| crystal | symmetry | theory | volume [Å3/atom] |
|---|---|---|---|
| Ga<sub>3</sub>Ru<sub>2</sub>Y | Cmcm, No. 63 | DFT-r2SCAN | 17.3 |
| NpCsTeSe | R3m, No. 160 | r2SCAN+rVV10 | 37.5 |
| Cu<sub>3</sub>Si<sub>2</sub> | R-3m, No. 166 | DFT-r2SCAN | 12.2 |
| UTlTe<sub>2</sub>Cl | P2<sub>1</sub>/m, No. 11 | r2SCAN+rVV10 | 35.8 |
| Rh<sub>5</sub>MnNb<sub>4</sub> | P4/mmm, No. 123 | DFT-r2SCAN | 15.3 |
| BiPm<sub>2</sub>Cs<sub>3</sub>S<sub>6</sub> | C2/m, No. 12 | r2SCAN+rVV10 | 30.3 |
| Ru2AgZn9 | P4/mmm | DFT-r2SCAN | 13.9 |
| AmGeF<sub>7</sub> | P2<sub>1</sub>, No. 4 | DFT-r2SCAN | 14.4 |